Simulation summary

| formula | symmetry | case | functional | density of states within about 0.4 eV of the Fermi energy [states/eV per atom] |
|---|---|---|---|---|
| IrTiO4 | Cmmm, No. 65 | neutral titanium-on-iridium antisite, supercell size: 24 atoms | PBEsol | 0.335 |